{"compound": "MgIn2F4", "space_group": "C2/c, no. 15", "method": "r2SCAN", "nearest-neighbour Mg–F distance [Å]": 1.99, "nearest-neighbour In–F distance [Å]": 2.34}
{"compound": "K2NaO(NO2)", "space_group": "I4cm, no. 108", "method": "r2SCAN", "nearest-neighbour N–O distance [Å]": 1.26, "nearest-neighbour Na–O distance [Å]": 2.24, "nearest-neighbour K–O distance [Å]": 2.65}
{"compound": "NaCu3F7", "space_group": "C2/c, no. 15", "method": "r2SCAN", "nearest-neighbour Cu–F distance [Å]": 1.86, "nearest-neighbour Na–F distance [Å]": 2.34}
{"compound": "Y3AuZn", "space_group": "Cmcm, no. 63", "method": "r2SCAN", "nearest-neighbour Y–Zn distance [Å]": 3.03, "nearest-neighbour Y–Au distance [Å]": 3.06}
{"compound": "Na2MgF4", "space_group": "Pbam, no. 55", "method": "r2SCAN", "nearest-neighbour Mg–F distance [Å]": 1.95, "nearest-neighbour Na–F distance [Å]": 2.27}
{"compound": "ScZn3", "space_group": "Cmcm, no. 63", "method": "r2SCAN", "smallest zinc–zinc separation d_min [Å]": 2.50, "nearest-neighbour Sc–Zn distance [Å]": 2.83}
{"compound": "La6CoSn2S14", "space_group": "P3, no. 143", "method": "r2SCAN", "nearest-neighbour Sn–S distance [Å]": 2.35, "nearest-neighbour Co–S distance [Å]": 2.57, "nearest-neighbour La–S distance [Å]": 2.82}
{"compound": "Y4Ru3Pd", "space_group": "P4/mmm", "method": "r2SCAN", "nearest-neighbour Y–Ru distance [Å]": 2.90, "nearest-neighbour Y–Pd distance [Å]": 3.01}
{"compound": "C24H20O4PRe", "space_group": "I-4, no. 82", "method": "r²SCAN+rVV10", "nearest-neighbour H–C distance [Å]": 1.08, "smallest carbon–carbon separation d_min [Å]": 1.39, "nearest-neighbour Re–O distance [Å]": 1.73, "nearest-neighbour C–P distance [Å]": 1.79}
{"compound": "Ba3Te2O9", "space_group": "R-3c", "method": "r2SCAN", "nearest-neighbour Te–O distance [Å]": 1.86, "nearest-neighbour Ba–O distance [Å]": 2.86}
{"compound": "FeIr4CuGa2", "space_group": "P4/mmm, no. 123", "method": "r2SCAN", "nearest-neighbour Fe–Ir distance [Å]": 2.59, "nearest-neighbour Ir–Ga distance [Å]": 2.59, "nearest-neighbour Ir–Cu distance [Å]": 2.60}
{"compound": "Ca2Ni7", "space_group": "R-3m, no. 166", "method": "r2SCAN", "smallest nickel–nickel separation d_min [Å]": 2.38, "nearest-neighbour Ca–Ni distance [Å]": 2.84}
{"compound": "La4AsTe2Se", "space_group": "P2/m, no. 10", "method": "r²SCAN+rVV10", "nearest-neighbour La–As distance [Å]": 3.01, "nearest-neighbour La–Se distance [Å]": 3.05, "nearest-neighbour La–Te distance [Å]": 3.25}
{"compound": "Sr4Ag3Sn", "space_group": "Pmm2, no. 25", "method": "r2SCAN", "smallest silver–silver separation d_min [Å]": 2.90, "nearest-neighbour Ag–Sn distance [Å]": 2.99, "nearest-neighbour Sr–Ag distance [Å]": 3.32}
{"compound": "Bi4Ti3O12", "space_group": "C2/m, no. 12", "method": "r2SCAN", "nearest-neighbour Ti–O distance [Å]": 1.77, "nearest-neighbour Bi–O distance [Å]": 2.19}
{"compound": "MgPd5Se", "space_group": "P4/mmm, no. 123", "method": "r2SCAN", "nearest-neighbour Pd–Se distance [Å]": 2.54, "nearest-neighbour Mg–Pd distance [Å]": 2.79, "smallest palladium–palladium separation d_min [Å]": 2.79}